Calculated properties

Formula & Symmetry & System & Theory & Remark & Surface energy [J/m^2] \\
\hline
IrInO4 & P21/c, monoclinic & (001) face, t_film = 7.8 Å & CHGNet 0.3.0 (machine-learned potential) & - & 0.8 \\
VWTaC3 & P3m1, trigonal & (11-20) face, t_film = 6.1 Å & GGA-PBEsol & - & 3.1 \\
BaZnSn2 & Cmcm, orthorhombic & (001) face, t_film = 4.7 Å & HSE & doubtful: it includes the strain energy of another functional's geometry & 0.6 \\
La2Y3 & R-3m & (11-20) surface, 5.4 Å film & HSE & doubtful: it includes the strain energy of another functional's geometry & 1.0 \\
Ti3Ga & Pm-3m & (111) surface, 11.5 Å film & WC & doubtful: it includes the strain energy of another functional's geometry & 2.1 \\
RhIn4 & P4/mmm & (001) surface, 12.0 Å film & r2SCAN+rVV10 & doubtful: it includes the strain energy of another functional's geometry & 0.8 \\
Ca3Mg2Ga & Cmmm, orthorhombic & (010) face, t_film = 16.1 Å & r2SCAN+SOC & doubtful: it includes the strain energy of another functional's geometry & 0.6 \\
CoAg & P-3m1, trigonal & (10-10) face, t_film = 7.0 Å & r²SCAN & - & 1.1 \\
BaNiO2 & Cmcm, orthorhombic & (100) face, t_film = 11.3 Å & GGA-PBEsol & - & 1.1 \\
Ba2HgO2Br2 & C2/m & (010) surface, 10.6 Å film & WC & doubtful: it includes the strain energy of another functional's geometry & 0.4 \\
potassium hexafluorophosphate (KPF6) & R-3, rhombohedral & (11-20) face, t_film = 14.6 Å & GGA-PBEsol & - & 0.1 \\
CaSn2Te3 & P-3m1, trigonal & (11-20) face, t_film = 6.7 Å & SOGGA & doubtful: it includes the strain energy of another functional's geometry & 0.6 \\
Sr2NbO4 & I4/mmm, tetragonal & (100) face, t_film = 6.0 Å & MACE-MPA-0 (machine-learned potential) & - & 0.8 \\
Zr3MoAl2N2 & P3m1, trigonal & (11-20) face, t_film = 4.8 Å & LDA & doubtful: it includes the strain energy of another functional's geometry & 2.1 \\
ScAuAgGa & F-43m, cubic & (110) face, t_film = 4.6 Å & vdW-DF & doubtful: it includes the strain energy of another functional's geometry & 0.9 \\
NbMo2 & I4/mmm, tetragonal & (001) face, t_film = 14.3 Å & GGA-PBEsol & - & 4.0 \\
Rb2Co2NiS4 & Fmmm, orthorhombic & (110) face, t_film = 7.3 Å & vdW-DF2 & doubtful: it includes the strain energy of another functional's geometry & 0.7 \\
InAl2Sb3 & C2, monoclinic & (100) face, t_film = 6.7 Å & PBEsol+D3 & doubtful: it includes the strain energy of another functional's geometry & 0.7 \\
CaCuPtGe2 & I-4m2, tetragonal & (100) face, t_film = 4.2 Å & r²SCAN & - & 0.9 \\
Ti7Cr6 & R-3m & (10-11) surface, 12.3 Å film & HSE & doubtful: it includes the strain energy of another functional's geometry & 2.5 \\
Y2CuGa & Fm-3m, cubic & (110) face, t_film = 7.4 Å & r2SCAN+SOC & - & 1.2 \\
TiFe2Si & Fm-3m & (110) surface, 4.0 Å film & r2SCAN+SOC & doubtful & 2.4 \\
MoPd12 & Im-3, cubic & (001) face, t_film = 7.3 Å & MEAM (force field) & - & 1.4 \\
lithium magnesium nitride (LiMgN) & F-43m, cubic & (110) face, t_film = 5.3 Å & HSE & - & 1.5 \\